Simulation summary

According to rev-vdW-DF2//r2SCAN+rVV10, the reaction O-Zr(NMe2)3* + H2O + H2O → O-Zr(NMe2)2(OH)* + HNMe2 + H2O (co-reactant's ligand exchange; following O-H* + Zr(NMe2)4 → O-Zr(NMe2)3* + HNMe2; the grafted Zr is bonded to one O and one OH of the surface) on hydroxylated (101) surface of α-cristobalite SiO2, 4.9 OH nm⁻², all single silanols (1.63 nm² cell) (remark: not checked against measurements) has a co-adsorption energy of both molecules before reaction (negative if bound) of -1.12 eV, a reaction energy (from the separated reactants to the separated products) of -0.56 eV, a reaction energy (from the separated reactants to the adsorbed products, before desorption) of -1.49 eV and a desorption energy of both gaseous products of 0.93 eV.